Q: What does r²SCAN+rVV10 give for MnS2 (P21/m)?
A: The CBM effective mass is 0.91 m_0.

Q: What does r2SCAN give for CsF₅LaNa (C2/c, No. 15)?
A: The CBM effective mass is 0.60 m_0.

Task: estimate the r²SCAN+U result for La3CoGa2O9 (P-3m1).
Answer: CBM effective mass 0.99 m_0

Task: estimate the r2SCAN result for RaLa2PdO5 (P4/mbm).
Answer: CBM effective mass 7.50 m_0

Q: What does r²SCAN+rVV10 give for C₁₀H₂₄N₂NiO₆ (C2, No. 5)?
A: The CBM effective mass is 36.00 m_0.

Task: estimate the r²SCAN+rVV10 result for AgCl₄Ru (P-1, No. 2).
Answer: CBM effective mass 3.90 m_0

Q: What does r²SCAN+rVV10 give for Ca4BiSbS (I4mm)?
A: The CBM effective mass is 0.37 m_0.

Q: What does r2SCAN give for GaMo₂NaO₈ (C2/c, No. 15)?
A: The CBM effective mass is 2.60 m_0.